Calculated properties

With PBEsol on HSE06 geometries, we obtain for palladium on a lattice site in diamond cubic Si (space group Fd-3m, No. 227) (charge -1, spin 1/2, about C1 symmetry, nucleus: Si with 3 Si at 2.34 to 2.38 Å and 1 Pd at 2.36 Å, 2.36 Å from the atom with the most spin) (remark: not the lowest state that a search found; the ground state is unsure; rough, as it's sensitive to the k-mesh; the isotropic part lacks core polarization) an isotropic part of the ²⁹Si hyperfine tensor of -59.5 MHz and a silicon-29 dipolar hyperfine coupling constant (A∥ − A_iso)/2 of -11.8 MHz. With ωB97M-V//ωB97X-D3(BJ), we obtain for the ligand redistribution SiH3N(CH3)2(g) + SiH2I2(g) → SiH3I(g) + SiH2IN(CH3)2(g) (remark: not checked against measurements) a 298 K reaction enthalpy of -24.1 kJ mol⁻¹, a Gibbs free energy of the products relative to the reactants at 100 °C and 1 bar of -20.0 kJ mol⁻¹, a Gibbs free energy of the products relative to the reactants at 200 °C and 1 bar of -18.6 kJ mol⁻¹, a Gibbs free energy of the products relative to the reactants at 300 °C and 1 bar of -17.3 kJ mol⁻¹ and a Gibbs free energy of the products relative to the reactants at 400 °C and 1 bar of -15.9 kJ mol⁻¹. With r²SCAN+rVV10, we obtain for the reaction O-WF5* + H2O → O-WF4(OH)* + HF (co-reactant's ligand exchange; following O-H* + WF6 → O-WF5* + HF; the grafted W is bonded to one O and one OH of the surface) on amorphous InGaZnO4 with 6.9 OH/nm² (in-plane supercell area 1.16 nm²) (remark: this method missed its lab check on barriers; one patch of a glass that a learned potential made) a barrier height referenced to the adsorbed state of 1.13 eV, a transition-state energy relative to the separated reactants of 0.13 eV and an Eb,rev referenced to the adsorbed products of 0.60 eV. Calculations on gaseous LuCl (name: lutetium monochloride) with ωB97X-D3(BJ) yield a R_Lu–Cl of 2.370 angstrom.